At the CCSD(T)//PBE0-D3(BJ) level, the gas-phase reaction Zr(NMe2) → Zr + NMe2 (remark: not checked against measurements; a ground state's spin is unsure; spin-orbit coupling is treated only roughly) shows a bond dissociation enthalpy at 298 K of 344.5 kJ mol⁻¹.
According to PBE0-D3(BJ), the gas-phase reaction ScPh3 → ScPh2 + Ph (remark: not checked against measurements) has a bond dissociation enthalpy at 298 K of 332.6 kJ mol⁻¹ and a reaction entropy at 298 K and 1 bar of 196 J/(mol K).
According to ωB97M(2)//PBE0-D3(BJ), the gas-phase reaction Ti(C5Me5)(OMe)3 → Ti(OMe)3 + C5Me5 (remark: not checked against measurements) has a bond dissociation enthalpy at 298 K of 310.4 kJ mol⁻¹.
According to r2SCAN-D4//PBE0-D3(BJ), the gas-phase reaction Mo(CF3)F5 → MoF5 + CF3 has a bond dissociation enthalpy at 298 K of 114.8 kJ mol⁻¹.
According to r2SCAN-D4//PBE0-D3(BJ), the gas-phase reaction Se(iPr)2 → Se(iPr) + iPr has a bond dissociation enthalpy at 298 K of 239.9 kJ mol⁻¹.
At the ωB97M(2)//PBE0-D3(BJ) level, the gas-phase reaction Si(SiMe3)(OMe)3 → Si(OMe)3 + SiMe3 shows a bond dissociation enthalpy at 298 K of 343.6 kJ mol⁻¹.
At the PBE0-D3(BJ) level, the gas-phase reaction HfCpMe3 → HfCpMe2 + Me (remark: not checked against measurements) shows a bond dissociation enthalpy at 298 K of 318.6 kJ mol⁻¹ and a reaction entropy at 298 K and 1 bar of 181 J/(mol K).
According to PBE0-D3(BJ), the gas-phase reaction BiMe2(SH) → BiMe2 + SH (remark: not checked against measurements) has a bond dissociation enthalpy at 298 K of 249.5 kJ mol⁻¹ and a reaction entropy at 298 K and 1 bar of 141 J/(mol K).